{"formula": "Sr2ZrSnO6", "sg": "P2_1/c", "xc": "LDA", "remark": "doubtful: it includes the strain energy of another functional's geometry", "energy of formation [eV per atom]": -3.32}
{"formula": "Sc2CoAlGe", "sg": "C2/m", "xc": "HSE", "density of states within about 0.2 eV of the Fermi level [states/eV per atom]": 0.426}
{"formula": "CsRb3Gd4Te8", "sg": "R-3m", "xc": "r²SCAN", "volume [Å³ per atom]": 38.9}
{"formula": "HgCd3Se4", "sg": "R3m", "case": "on the lattice of HgCd3S4", "xc": "GGA-PBEsol", "theoretical band gap [eV]": 0.16}
{"formula": "Hg2TeS", "sg": "P1", "case": "+3.6% uniaxial strain parallel to [100]", "xc": "GGA-PBEsol", "longest distance from Hg to its first shell of neighbours [Å]": 3.200, "mean transverse strain [%]": -0.849}
{"formula": "wurtzite-kesterite copper zinc silicon sulfide", "case": "(001) in-plane biaxial strain of -1.5%", "xc": "HSE", "longest distance from S to its first shell of neighbours [Å]": 2.375, "strain normal to the (001) plane [%]": 1.268}
{"formula": "CdMn2SSe2", "sg": "Imm2", "xc": "GGA-PBEsol", "remark": "not the ground state", "largest spin moment on one atom [μB]": 4.295}
{"formula": "Bi3SbSeTe5", "sg": "Pm", "case": "(001) in-plane biaxial strain of +0.5%", "xc": "GFN1-xTB (tight binding)", "energy relative to the unstrained cell [meV/atom]": 0.276, "mean in-plane stress, positive in tension [GPa]": 0.304}